Simulation summary

| formula | symmetry | theory | result |
|---|---|---|---|
| manganese bromide | P-3m1, no. 164 | r²SCAN with spin–orbit coupling | magneto-crystalline anisotropy energy density K_MCA -0.30 MJ/m³; magnetic anisotropy energy (MAE) -0.15 meV per magnetic atom |
| C5H7ClNO4PZn | P21/c, no. 14 | r²SCAN with spin–orbit coupling | hole-band spin splitting 0.00 meV; valence-band spin-splitting coefficient α 0.00 eV Å; spin-orbit-induced spin splitting in the conduction band 0.00 meV; conduction-band spin-splitting coefficient α 0.00 eV Å |